At the r²SCAN+rVV10 + harmonic transition-state theory on rescaled r²SCAN geometries and vibrations level, P_i diffusion in trimolybdenum silicide (Mo3Si) in Pm-3n (remark: not checked against measurements; most of the impurity would be trapped at vacancies, so a measured diffusivity would be lower) shows a log₁₀ D (D in m²/s) at 100 °C of -8.8, a log₁₀ D (D in m²/s) at 400 °C of -8.1, a log₁₀ D (D in m²/s) at 800 °C of -7.9, an Arrhenius activation energy E_a of diffusion at 400 °C of 0.10 eV and a log₁₀[D₀/(m² s⁻¹)] at 400 °C of -7.4.